DFT results

When 1L PbSnSeTe (SnS-type, top Sn/Te, bottom Pb/Se) (zero-polarization structure, full cell relaxation) is calculated with LDA (remark: not checked against measurements; it has no polar well), the E − E_polar is 0.00 meV per 4-atom cell.

When 1L SnGeSSe (SnS-type, top Ge/S, bottom Sn/Se) (in a form that is relaxed from a start with the two planes slid opposite ways, and the metals close together between the chalcogens, on the polar form's lattice) is calculated with r²SCAN (remark: not checked against measurements), the E − E_polar is 18.98 meV per 4-atom cell.

We ran r²SCAN+rVV10 on single-layer SnS-type SnGeS2 with upper Ge/S and lower Sn/S atoms (displacement oriented along the diagonal, cell and atoms relaxed) (remark: not checked against measurements) and found that its E − E_polar is 84.10 meV per 4-atom cell.

We ran HSE06 on r²SCAN+rVV10 geometries on 1L SiGeSeTe (SnS-type, top Si/Te, bottom Ge/Se) (nonpolar reference, at the polar phase's lattice) (remark: not checked against measurements) and found that its E − E_polar is 247.23 meV per 4-atom cell.

We ran PBEsol on monolayer GeSe in the SnS structure (at +2% strain along the zigzag axis with the other axis held, in a form that is relaxed from a start with the two planes slid opposite ways, and the metals close together between the chalcogens, on the polar form's lattice) (remark: not checked against measurements; the gap closes, so it's sensitive to the k-mesh) and found that its E − E_polar is 165.75 meV per 4-atom cell.

We ran r²SCAN+rVV10 on monolayer PbTe in the SnS structure (nonpolar reference, at the polar phase's lattice) (remark: not checked against measurements; it has no polar well) and found that its E − E_polar is 0.02 meV per 4-atom cell.

We ran PBEsol on an SnS-type monolayer of SnSiS2 (Si and S above, Sn and S below) (in a form with the polar displacement along the diagonal, on its own relaxed lattice) (remark: not checked against measurements; the gap closes away from the polar form, so it's sensitive to the k-mesh) and found that its E − E_polar is 63.71 meV per 4-atom cell.

We ran r²SCAN+rVV10 on single-layer SnS-type PbGeTe2 with upper Ge/Te and lower Pb/Te atoms (second-lowest form kept from a search in a 2×2 cell, on the polar form's lattice, space group Cmm2) (remark: not checked against measurements; only roughly relaxed, and may have returned to the polar or another known form) and found that its E − E_polar is 12.00 meV per 4-atom cell, its absolute potential difference between the vacua on its two sides is 0.67 V and its thickness t between the top and bottom planes of atoms is 3.08 Å.

We ran r²SCAN on monolayer SnSe in the SnS structure (at +4% biaxial strain, in a form that is relaxed from a start with the two planes slid opposite ways, and the metals close together between the chalcogens, on the polar form's lattice) (remark: not checked against measurements) and found that its E − E_polar is 122.18 meV per 4-atom cell.

We ran PBEsol on an SnS-type monolayer of Ge2STe (Ge and S above, Ge and Te below) (in a form with no polar shift, on its own relaxed lattice) (remark: not checked against measurements; the gap closes away from the polar form, so it's sensitive to the k-mesh) and found that its E − E_polar is 96.92 meV per 4-atom cell.